When TbTmS4 (Cm) is calculated with r2SCAN, the energy spacing of the two uppermost valence bands is 0.00 eV. We ran HSE06 on LaYO2Br2 (P4mm) and found that its computed band gap is 5.35 eV.